DFT results

With optB88-vdW, we obtain for Y2Mn2CoCuGe4 (C222) (remark: doubtful) a spin polarisation near the Fermi level of 9.77 %.

With r2SCAN, we obtain for monoclinic barium rhenium hydride (Ba2ReH7) (No. 8) an electron band mass of 0.88 m_0.

Calculations on MgCd4O5 (I-4) with HSE06 yield a calculated smallest direct gap of 1.626 eV.

With r2SCAN, we obtain for ZrS2 (C2/m) a G_VRH of 32.25 GPa, an E_VRH of 79.95 GPa, a Poisson's ratio from the Hill-averaged bulk and shear moduli of 0.239, a polycrystalline longitudinal elastic wave velocity v_l of 5.037 km s⁻¹ and a speed of sound (shear waves, polycrystal) of 2.948 km s⁻¹.